Calculated properties

trigonal Sr2Al2HfGeB2O12 [No. 147], temperature: 300 by Boltzmann equation in PET-MAD, on a structure that the potential relaxed and DFT didn't -> Tr(κL)/3 at room temperature (BTE, ML interatomic potential) 3.02 W/(m K), largest principal value of the lattice thermal conductivity tensor at room temperature (machine learning interatomic potential, phonon BTE) 3.84 W/(m K), smallest principal value of the MLIP-based BTE lattice thermal conductivity tensor at room temperature 1.37 W/(m K), max-to-min anisotropy ratio of the phonon thermal conductivity at room temperature from BTE calculations with a machine-learned force field 2.79, directionally averaged lattice thermal conductivity κL of the isotopically pure crystal at room temperature from the phonon BTE with an ML potential 3.05 W/(m K), avg. phonon linewidth/frequency (300 K, BTE, ML potential) 2.52 %
cubic Li4ScCl7 [No. 216], temperature: 300 by Boltzmann equation in PET-MAD, on a structure that the potential relaxed and DFT didn't -> Tr(κL)/3 at room temperature (BTE, ML interatomic potential) 1.85 W/(m K), largest principal value of the lattice thermal conductivity tensor at room temperature (machine learning interatomic potential, phonon BTE) 1.85 W/(m K), smallest principal value of the MLIP-based BTE lattice thermal conductivity tensor at room temperature 1.85 W/(m K), max-to-min anisotropy ratio of the phonon thermal conductivity at room temperature from BTE calculations with a machine-learned force field 1.00, directionally averaged lattice thermal conductivity κL of the isotopically pure crystal at room temperature from the phonon BTE with an ML potential 1.87 W/(m K), avg. phonon linewidth/frequency (300 K, BTE, ML potential) 4.80 %
orthorhombic Cs2TlCuGeTe4 [No. 19], temperature: 300 by Boltzmann equation in PET-MAD, on a structure that the potential relaxed and DFT didn't -> Tr(κL)/3 at room temperature (BTE, ML interatomic potential) 0.20 W/(m K), largest principal value of the lattice thermal conductivity tensor at room temperature (machine learning interatomic potential, phonon BTE) 0.23 W/(m K), smallest principal value of the MLIP-based BTE lattice thermal conductivity tensor at room temperature 0.17 W/(m K), max-to-min anisotropy ratio of the phonon thermal conductivity at room temperature from BTE calculations with a machine-learned force field 1.33, directionally averaged lattice thermal conductivity κL of the isotopically pure crystal at room temperature from the phonon BTE with an ML potential 0.20 W/(m K), avg. phonon linewidth/frequency (300 K, BTE, ML potential) 7.06 %
monoclinic TiSi2N4 [No. 11], temperature: 300 by Boltzmann equation in PET-MAD, on a structure that the potential relaxed and DFT didn't -> Tr(κL)/3 at room temperature (BTE, ML interatomic potential) 45.45 W/(m K), largest principal value of the lattice thermal conductivity tensor at room temperature (machine learning interatomic potential, phonon BTE) 79.23 W/(m K), smallest principal value of the MLIP-based BTE lattice thermal conductivity tensor at room temperature 22.32 W/(m K), max-to-min anisotropy ratio of the phonon thermal conductivity at room temperature from BTE calculations with a machine-learned force field 3.55, directionally averaged lattice thermal conductivity κL of the isotopically pure crystal at room temperature from the phonon BTE with an ML potential 46.47 W/(m K), avg. phonon linewidth/frequency (300 K, BTE, ML potential) 0.50 %
rhombohedral Rb3Zn7TlSn6Sb10 [No. 161], temperature: 300 by Boltzmann equation in PET-MAD, on a structure that the potential relaxed and DFT didn't -> Tr(κL)/3 at room temperature (BTE, ML interatomic potential) 0.32 W/(m K), largest principal value of the lattice thermal conductivity tensor at room temperature (machine learning interatomic potential, phonon BTE) 0.33 W/(m K), smallest principal value of the MLIP-based BTE lattice thermal conductivity tensor at room temperature 0.31 W/(m K), max-to-min anisotropy ratio of the phonon thermal conductivity at room temperature from BTE calculations with a machine-learned force field 1.07, directionally averaged lattice thermal conductivity κL of the isotopically pure crystal at room temperature from the phonon BTE with an ML potential 0.32 W/(m K), avg. phonon linewidth/frequency (300 K, BTE, ML potential) 6.20 %
monoclinic Li2BaW2O8 [No. 14], temperature: 300 by Boltzmann equation in PET-MAD, on a structure that the potential relaxed and DFT didn't -> Tr(κL)/3 at room temperature (BTE, ML interatomic potential) 0.80 W/(m K), largest principal value of the lattice thermal conductivity tensor at room temperature (machine learning interatomic potential, phonon BTE) 0.94 W/(m K), smallest principal value of the MLIP-based BTE lattice thermal conductivity tensor at room temperature 0.69 W/(m K), max-to-min anisotropy ratio of the phonon thermal conductivity at room temperature from BTE calculations with a machine-learned force field 1.36, directionally averaged lattice thermal conductivity κL of the isotopically pure crystal at room temperature from the phonon BTE with an ML potential 0.80 W/(m K), avg. phonon linewidth/frequency (300 K, BTE, ML potential) 4.91 %
K2MgSn [P63/mmc], temperature: 300 by Boltzmann equation in PET-MAD, on a structure that the potential relaxed and DFT didn't -> Tr(κL)/3 at room temperature (BTE, ML interatomic potential) 1.94 W/(m K), largest principal value of the lattice thermal conductivity tensor at room temperature (machine learning interatomic potential, phonon BTE) 2.25 W/(m K), smallest principal value of the MLIP-based BTE lattice thermal conductivity tensor at room temperature 1.30 W/(m K), max-to-min anisotropy ratio of the phonon thermal conductivity at room temperature from BTE calculations with a machine-learned force field 1.73, directionally averaged lattice thermal conductivity κL of the isotopically pure crystal at room temperature from the phonon BTE with an ML potential 1.96 W/(m K), avg. phonon linewidth/frequency (300 K, BTE, ML potential) 2.60 %
MgO [Fm-3m], temperature: 300 by Boltzmann equation in PET-MAD, on a structure that the potential relaxed and DFT didn't -> Tr(κL)/3 at room temperature (BTE, ML interatomic potential) 54.26 W/(m K), largest principal value of the lattice thermal conductivity tensor at room temperature (machine learning interatomic potential, phonon BTE) 54.26 W/(m K), smallest principal value of the MLIP-based BTE lattice thermal conductivity tensor at room temperature 54.26 W/(m K), max-to-min anisotropy ratio of the phonon thermal conductivity at room temperature from BTE calculations with a machine-learned force field 1.00, directionally averaged lattice thermal conductivity κL of the isotopically pure crystal at room temperature from the phonon BTE with an ML potential 63.12 W/(m K), avg. phonon linewidth/frequency (300 K, BTE, ML potential) 0.71 %; vs observed: thermal conductivity = 38 W/(m K) (polycrystal, 311 K, spectroscopically pure)
trigonal KGa3Al2SnP6 [No. 156], temperature: 300 by Boltzmann equation in PET-MAD, on a structure that the potential relaxed and DFT didn't -> Tr(κL)/3 at room temperature (BTE, ML interatomic potential) 13.40 W/(m K), largest principal value of the lattice thermal conductivity tensor at room temperature (machine learning interatomic potential, phonon BTE) 18.57 W/(m K), smallest principal value of the MLIP-based BTE lattice thermal conductivity tensor at room temperature 3.06 W/(m K), max-to-min anisotropy ratio of the phonon thermal conductivity at room temperature from BTE calculations with a machine-learned force field 6.07, directionally averaged lattice thermal conductivity κL of the isotopically pure crystal at room temperature from the phonon BTE with an ML potential 14.08 W/(m K), avg. phonon linewidth/frequency (300 K, BTE, ML potential) 0.55 %
tetragonal Mg2ZnVO4 [No. 123], temperature: 300 by Boltzmann equation in PET-OMat, on a structure that the potential relaxed and DFT didn't -> Tr(κL)/3 at room temperature (BTE, ML interatomic potential) 11.94 W/(m K), largest principal value of the lattice thermal conductivity tensor at room temperature (machine learning interatomic potential, phonon BTE) 12.03 W/(m K), smallest principal value of the MLIP-based BTE lattice thermal conductivity tensor at room temperature 11.77 W/(m K), max-to-min anisotropy ratio of the phonon thermal conductivity at room temperature from BTE calculations with a machine-learned force field 1.02, directionally averaged lattice thermal conductivity κL of the isotopically pure crystal at room temperature from the phonon BTE with an ML potential 12.14 W/(m K), avg. phonon linewidth/frequency (300 K, BTE, ML potential) 2.62 %
vacancy-ordered double perovskite cesium tin(IV) chloride [No. 225], temperature: 300 by Boltzmann equation in PET-MAD, on a structure that the potential relaxed and DFT didn't -> Tr(κL)/3 at room temperature (BTE, ML interatomic potential) 0.48 W/(m K), largest principal value of the lattice thermal conductivity tensor at room temperature (machine learning interatomic potential, phonon BTE) 0.48 W/(m K), smallest principal value of the MLIP-based BTE lattice thermal conductivity tensor at room temperature 0.48 W/(m K), max-to-min anisotropy ratio of the phonon thermal conductivity at room temperature from BTE calculations with a machine-learned force field 1.00, directionally averaged lattice thermal conductivity κL of the isotopically pure crystal at room temperature from the phonon BTE with an ML potential 0.49 W/(m K), avg. phonon linewidth/frequency (300 K, BTE, ML potential) 7.96 %
cubic CaCu3O4 [No. 223], temperature: 300 by Boltzmann equation in PET-MAD, on a structure that the potential relaxed and DFT didn't -> Tr(κL)/3 at room temperature (BTE, ML interatomic potential) 11.51 W/(m K), largest principal value of the lattice thermal conductivity tensor at room temperature (machine learning interatomic potential, phonon BTE) 11.51 W/(m K), smallest principal value of the MLIP-based BTE lattice thermal conductivity tensor at room temperature 11.51 W/(m K), max-to-min anisotropy ratio of the phonon thermal conductivity at room temperature from BTE calculations with a machine-learned force field 1.00, directionally averaged lattice thermal conductivity κL of the isotopically pure crystal at room temperature from the phonon BTE with an ML potential 11.73 W/(m K), avg. phonon linewidth/frequency (300 K, BTE, ML potential) 1.31 %
RhIrS3 [R-3], temperature: 300 by Boltzmann equation in PET-MAD, on a structure that the potential relaxed and DFT didn't -> Tr(κL)/3 at room temperature (BTE, ML interatomic potential) 19.01 W/(m K), largest principal value of the lattice thermal conductivity tensor at room temperature (machine learning interatomic potential, phonon BTE) 20.00 W/(m K), smallest principal value of the MLIP-based BTE lattice thermal conductivity tensor at room temperature 17.02 W/(m K), max-to-min anisotropy ratio of the phonon thermal conductivity at room temperature from BTE calculations with a machine-learned force field 1.18, directionally averaged lattice thermal conductivity κL of the isotopically pure crystal at room temperature from the phonon BTE with an ML potential 19.17 W/(m K), avg. phonon linewidth/frequency (300 K, BTE, ML potential) 0.45 %
MoSI [F-43m], temperature: 300 by Boltzmann equation in PET-MAD, on a structure that the potential relaxed and DFT didn't -> Tr(κL)/3 at room temperature (BTE, ML interatomic potential) 3.49 W/(m K), largest principal value of the lattice thermal conductivity tensor at room temperature (machine learning interatomic potential, phonon BTE) 3.49 W/(m K), smallest principal value of the MLIP-based BTE lattice thermal conductivity tensor at room temperature 3.49 W/(m K), max-to-min anisotropy ratio of the phonon thermal conductivity at room temperature from BTE calculations with a machine-learned force field 1.00, directionally averaged lattice thermal conductivity κL of the isotopically pure crystal at room temperature from the phonon BTE with an ML potential 3.52 W/(m K), avg. phonon linewidth/frequency (300 K, BTE, ML potential) 1.32 %
rhombohedral NiPtO3 [No. 148], temperature: 300, grain: 50 by Boltzmann equation in PET-OMat, on a structure that the potential relaxed and DFT didn't -> Tr(κL)/3 at room temperature (BTE, ML interatomic potential) 20.55 W/(m K), largest principal value of the lattice thermal conductivity tensor at room temperature (machine learning interatomic potential, phonon BTE) 23.79 W/(m K), smallest principal value of the MLIP-based BTE lattice thermal conductivity tensor at room temperature 14.07 W/(m K), max-to-min anisotropy ratio of the phonon thermal conductivity at room temperature from BTE calculations with a machine-learned force field 1.69, directionally averaged lattice thermal conductivity κL of the isotopically pure crystal at room temperature from the phonon BTE with an ML potential 20.79 W/(m K), avg. phonon linewidth/frequency (300 K, BTE, ML potential) 0.89 %
tetragonal LuVRh2SbAs [No. 115], temperature: 300 by Boltzmann equation in PET-MAD, on a structure that the potential relaxed and DFT didn't -> Tr(κL)/3 at room temperature (BTE, ML interatomic potential) 6.73 W/(m K), largest principal value of the lattice thermal conductivity tensor at room temperature (machine learning interatomic potential, phonon BTE) 7.24 W/(m K), smallest principal value of the MLIP-based BTE lattice thermal conductivity tensor at room temperature 5.69 W/(m K), max-to-min anisotropy ratio of the phonon thermal conductivity at room temperature from BTE calculations with a machine-learned force field 1.27, directionally averaged lattice thermal conductivity κL of the isotopically pure crystal at room temperature from the phonon BTE with an ML potential 6.73 W/(m K), avg. phonon linewidth/frequency (300 K, BTE, ML potential) 0.96 %
monoclinic AgAuSiTe3 [No. 9], temperature: 300 by Boltzmann equation in PET-MAD, on a structure that the potential relaxed and DFT didn't -> Tr(κL)/3 at room temperature (BTE, ML interatomic potential) 0.44 W/(m K), largest principal value of the lattice thermal conductivity tensor at room temperature (machine learning interatomic potential, phonon BTE) 0.56 W/(m K), smallest principal value of the MLIP-based BTE lattice thermal conductivity tensor at room temperature 0.34 W/(m K), max-to-min anisotropy ratio of the phonon thermal conductivity at room temperature from BTE calculations with a machine-learned force field 1.65, directionally averaged lattice thermal conductivity κL of the isotopically pure crystal at room temperature from the phonon BTE with an ML potential 0.45 W/(m K), avg. phonon linewidth/frequency (300 K, BTE, ML potential) 6.11 %
orthorhombic CsCuO [No. 63], temperature: 300 by Boltzmann equation in PET-MAD, on a structure that the potential relaxed and DFT didn't -> Tr(κL)/3 at room temperature (BTE, ML interatomic potential) 1.10 W/(m K), largest principal value of the lattice thermal conductivity tensor at room temperature (machine learning interatomic potential, phonon BTE) 1.97 W/(m K), smallest principal value of the MLIP-based BTE lattice thermal conductivity tensor at room temperature 0.55 W/(m K), max-to-min anisotropy ratio of the phonon thermal conductivity at room temperature from BTE calculations with a machine-learned force field 3.60, directionally averaged lattice thermal conductivity κL of the isotopically pure crystal at room temperature from the phonon BTE with an ML potential 1.10 W/(m K), avg. phonon linewidth/frequency (300 K, BTE, ML potential) 7.30 %
HgZnSi2As4 [I-4], temperature: 300, grain: 50 by Boltzmann equation in PET-MAD, on a structure that the potential relaxed and DFT didn't -> Tr(κL)/3 at room temperature (BTE, ML interatomic potential) 6.88 W/(m K), largest principal value of the lattice thermal conductivity tensor at room temperature (machine learning interatomic potential, phonon BTE) 7.31 W/(m K), smallest principal value of the MLIP-based BTE lattice thermal conductivity tensor at room temperature 6.01 W/(m K), max-to-min anisotropy ratio of the phonon thermal conductivity at room temperature from BTE calculations with a machine-learned force field 1.22, directionally averaged lattice thermal conductivity κL of the isotopically pure crystal at room temperature from the phonon BTE with an ML potential 7.02 W/(m K), avg. phonon linewidth/frequency (300 K, BTE, ML potential) 0.88 %
GdBO3 [C2/c], temperature: 300 by Boltzmann equation in PET-OMat, on a structure that the potential relaxed and DFT didn't -> Tr(κL)/3 at room temperature (BTE, ML interatomic potential) 4.98 W/(m K), largest principal value of the lattice thermal conductivity tensor at room temperature (machine learning interatomic potential, phonon BTE) 5.72 W/(m K), smallest principal value of the MLIP-based BTE lattice thermal conductivity tensor at room temperature 4.49 W/(m K), max-to-min anisotropy ratio of the phonon thermal conductivity at room temperature from BTE calculations with a machine-learned force field 1.28, directionally averaged lattice thermal conductivity κL of the isotopically pure crystal at room temperature from the phonon BTE with an ML potential 5.03 W/(m K), avg. phonon linewidth/frequency (300 K, BTE, ML potential) 2.05 %
tetragonal CuGaSe2 (copper gallium selenide) [No. 115], temperature: 300 by Boltzmann equation in PET-MAD, on a structure that the potential relaxed and DFT didn't -> Tr(κL)/3 at room temperature (BTE, ML interatomic potential) 7.51 W/(m K), largest principal value of the lattice thermal conductivity tensor at room temperature (machine learning interatomic potential, phonon BTE) 7.83 W/(m K), smallest principal value of the MLIP-based BTE lattice thermal conductivity tensor at room temperature 6.87 W/(m K), max-to-min anisotropy ratio of the phonon thermal conductivity at room temperature from BTE calculations with a machine-learned force field 1.14, directionally averaged lattice thermal conductivity κL of the isotopically pure crystal at room temperature from the phonon BTE with an ML potential 7.60 W/(m K), avg. phonon linewidth/frequency (300 K, BTE, ML potential) 2.25 %
tetragonal Cu2HgO4 [No. 88], temperature: 300 by Boltzmann equation in PET-MAD, on a structure that the potential relaxed and DFT didn't -> Tr(κL)/3 at room temperature (BTE, ML interatomic potential) 4.77 W/(m K), largest principal value of the lattice thermal conductivity tensor at room temperature (machine learning interatomic potential, phonon BTE) 5.11 W/(m K), smallest principal value of the MLIP-based BTE lattice thermal conductivity tensor at room temperature 4.59 W/(m K), max-to-min anisotropy ratio of the phonon thermal conductivity at room temperature from BTE calculations with a machine-learned force field 1.11, directionally averaged lattice thermal conductivity κL of the isotopically pure crystal at room temperature from the phonon BTE with an ML potential 4.79 W/(m K), avg. phonon linewidth/frequency (300 K, BTE, ML potential) 2.04 %
orthorhombic EuTa2WS6 [No. 38], temperature: 300 by Boltzmann equation in PET-OMat, on a structure that the potential relaxed and DFT didn't -> Tr(κL)/3 at room temperature (BTE, ML interatomic potential) 6.17 W/(m K), largest principal value of the lattice thermal conductivity tensor at room temperature (machine learning interatomic potential, phonon BTE) 9.12 W/(m K), smallest principal value of the MLIP-based BTE lattice thermal conductivity tensor at room temperature 1.90 W/(m K), max-to-min anisotropy ratio of the phonon thermal conductivity at room temperature from BTE calculations with a machine-learned force field 4.79, directionally averaged lattice thermal conductivity κL of the isotopically pure crystal at room temperature from the phonon BTE with an ML potential 6.28 W/(m K), avg. phonon linewidth/frequency (300 K, BTE, ML potential) 0.61 %
orthorhombic Al2SiO5 [No. 62], temperature: 300 by Boltzmann equation in PET-MAD, on a structure that the potential relaxed and DFT didn't -> Tr(κL)/3 at room temperature (BTE, ML interatomic potential) 17.14 W/(m K), largest principal value of the lattice thermal conductivity tensor at room temperature (machine learning interatomic potential, phonon BTE) 24.68 W/(m K), smallest principal value of the MLIP-based BTE lattice thermal conductivity tensor at room temperature 13.15 W/(m K), max-to-min anisotropy ratio of the phonon thermal conductivity at room temperature from BTE calculations with a machine-learned force field 1.88, directionally averaged lattice thermal conductivity κL of the isotopically pure crystal at room temperature from the phonon BTE with an ML potential 17.18 W/(m K), avg. phonon linewidth/frequency (300 K, BTE, ML potential) 0.88 %; vs observed: thermal conductivity = 9.08 W/(m K) (sillimanite, 298 K, natural)
MgZnSe2 [I-42d], temperature: 300 by Boltzmann equation in PET-MAD, on a structure that the potential relaxed and DFT didn't -> Tr(κL)/3 at room temperature (BTE, ML interatomic potential) 15.51 W/(m K), largest principal value of the lattice thermal conductivity tensor at room temperature (machine learning interatomic potential, phonon BTE) 15.63 W/(m K), smallest principal value of the MLIP-based BTE lattice thermal conductivity tensor at room temperature 15.26 W/(m K), max-to-min anisotropy ratio of the phonon thermal conductivity at room temperature from BTE calculations with a machine-learned force field 1.02, directionally averaged lattice thermal conductivity κL of the isotopically pure crystal at room temperature from the phonon BTE with an ML potential 16.31 W/(m K), avg. phonon linewidth/frequency (300 K, BTE, ML potential) 0.77 %
orthorhombic YIrO3 [No. 63], temperature: 300 by Boltzmann equation in PET-MAD, on a structure that the potential relaxed and DFT didn't -> Tr(κL)/3 at room temperature (BTE, ML interatomic potential) 20.76 W/(m K), largest principal value of the lattice thermal conductivity tensor at room temperature (machine learning interatomic potential, phonon BTE) 27.66 W/(m K), smallest principal value of the MLIP-based BTE lattice thermal conductivity tensor at room temperature 14.28 W/(m K), max-to-min anisotropy ratio of the phonon thermal conductivity at room temperature from BTE calculations with a machine-learned force field 1.94, directionally averaged lattice thermal conductivity κL of the isotopically pure crystal at room temperature from the phonon BTE with an ML potential 20.86 W/(m K), avg. phonon linewidth/frequency (300 K, BTE, ML potential) 1.02 %
Cs4SiTe4 [P-43n], temperature: 300 by Boltzmann equation in PET-MAD, on a structure that the potential relaxed and DFT didn't -> Tr(κL)/3 at room temperature (BTE, ML interatomic potential) 0.46 W/(m K), largest principal value of the lattice thermal conductivity tensor at room temperature (machine learning interatomic potential, phonon BTE) 0.46 W/(m K), smallest principal value of the MLIP-based BTE lattice thermal conductivity tensor at room temperature 0.46 W/(m K), max-to-min anisotropy ratio of the phonon thermal conductivity at room temperature from BTE calculations with a machine-learned force field 1.00, directionally averaged lattice thermal conductivity κL of the isotopically pure crystal at room temperature from the phonon BTE with an ML potential 0.47 W/(m K), avg. phonon linewidth/frequency (300 K, BTE, ML potential) 3.30 %
LuBiSc2Mo2O12 [P2/c], temperature: 300 by Boltzmann equation in PET-MAD, on a structure that the potential relaxed and DFT didn't -> Tr(κL)/3 at room temperature (BTE, ML interatomic potential) 1.50 W/(m K), largest principal value of the lattice thermal conductivity tensor at room temperature (machine learning interatomic potential, phonon BTE) 1.79 W/(m K), smallest principal value of the MLIP-based BTE lattice thermal conductivity tensor at room temperature 1.25 W/(m K), max-to-min anisotropy ratio of the phonon thermal conductivity at room temperature from BTE calculations with a machine-learned force field 1.43, directionally averaged lattice thermal conductivity κL of the isotopically pure crystal at room temperature from the phonon BTE with an ML potential 1.50 W/(m K), avg. phonon linewidth/frequency (300 K, BTE, ML potential) 4.88 %
monoclinic CuTa2O6 (copper(II) tantalate) [No. 14], temperature: 300 by Boltzmann equation in PET-OMat, on a structure that the potential relaxed and DFT didn't -> Tr(κL)/3 at room temperature (BTE, ML interatomic potential) 3.48 W/(m K), largest principal value of the lattice thermal conductivity tensor at room temperature (machine learning interatomic potential, phonon BTE) 3.81 W/(m K), smallest principal value of the MLIP-based BTE lattice thermal conductivity tensor at room temperature 2.89 W/(m K), max-to-min anisotropy ratio of the phonon thermal conductivity at room temperature from BTE calculations with a machine-learned force field 1.32, directionally averaged lattice thermal conductivity κL of the isotopically pure crystal at room temperature from the phonon BTE with an ML potential 3.49 W/(m K), avg. phonon linewidth/frequency (300 K, BTE, ML potential) 3.79 %
monoclinic Ag2BaLa2Te5 [No. 14], temperature: 300 by Boltzmann equation in PET-MAD, on a structure that the potential relaxed and DFT didn't -> Tr(κL)/3 at room temperature (BTE, ML interatomic potential) 0.68 W/(m K), largest principal value of the lattice thermal conductivity tensor at room temperature (machine learning interatomic potential, phonon BTE) 0.85 W/(m K), smallest principal value of the MLIP-based BTE lattice thermal conductivity tensor at room temperature 0.50 W/(m K), max-to-min anisotropy ratio of the phonon thermal conductivity at room temperature from BTE calculations with a machine-learned force field 1.71, directionally averaged lattice thermal conductivity κL of the isotopically pure crystal at room temperature from the phonon BTE with an ML potential 0.68 W/(m K), avg. phonon linewidth/frequency (300 K, BTE, ML potential) 3.02 %
trigonal CeThPO2 [No. 156], temperature: 300 by Boltzmann equation in PET-OMat, on a structure that the potential relaxed and DFT didn't -> Tr(κL)/3 at room temperature (BTE, ML interatomic potential) 6.48 W/(m K), largest principal value of the lattice thermal conductivity tensor at room temperature (machine learning interatomic potential, phonon BTE) 6.75 W/(m K), smallest principal value of the MLIP-based BTE lattice thermal conductivity tensor at room temperature 5.95 W/(m K), max-to-min anisotropy ratio of the phonon thermal conductivity at room temperature from BTE calculations with a machine-learned force field 1.13, directionally averaged lattice thermal conductivity κL of the isotopically pure crystal at room temperature from the phonon BTE with an ML potential 6.49 W/(m K), avg. phonon linewidth/frequency (300 K, BTE, ML potential) 2.00 %
cubic Ni6MnO8 [No. 225], temperature: 300 by Boltzmann equation in PET-OMat, on a structure that the potential relaxed and DFT didn't -> Tr(κL)/3 at room temperature (BTE, ML interatomic potential) 13.18 W/(m K), largest principal value of the lattice thermal conductivity tensor at room temperature (machine learning interatomic potential, phonon BTE) 13.18 W/(m K), smallest principal value of the MLIP-based BTE lattice thermal conductivity tensor at room temperature 13.18 W/(m K), max-to-min anisotropy ratio of the phonon thermal conductivity at room temperature from BTE calculations with a machine-learned force field 1.00, directionally averaged lattice thermal conductivity κL of the isotopically pure crystal at room temperature from the phonon BTE with an ML potential 13.37 W/(m K), avg. phonon linewidth/frequency (300 K, BTE, ML potential) 2.15 %